Simulation summary

Task: estimate the PBE0-D3(BJ) on r2SCAN+rVV10 geometries result for one triplet O2 molecule in amorphous HfAl2O5 (at one cell's bottleneck, centred 1.74 Å from the nearest atom of the undisturbed glass, closest contact O to Al 1.92 Å) (remark: not checked against measurements; a learned potential made the glass; bonds of the glass change; the search can miss sites where the gas takes an electron or reacts; for the intact gas, which may also react with the glass; what the saddle joins is unconfirmed; the gas is partly an ion, which semilocal DFT favours; some of the gas's spin passes to the glass; one of the path's saddles is unconfirmed, so the barrier may be too low; a lower path may be missing; the top is approximate, as no saddle converged).
Answer: barrier to permeation (highest point of the easiest path through the glass, relative to the free gas) 4.80 eV and barrier to diffusion (highest point of the easiest path through the glass, relative to the lowest site) 4.00 eV

Task: estimate the HISS result for V_O+Cl near the interface of the HfO₂/SiO₂/Si(001) stack (0.1 Å into amorphous SiO₂ from interface 1, the upper Si(001) face against SiO₂) (remark: one site in one model; the passivant doesn't stay bonded at the defect; its rebonding leaves an atom further out short of a bond; not checked against measurements).
Answer: binding energy (positive if bound) relative to a free Cl atom (charge 0 before and after) 1.77 eV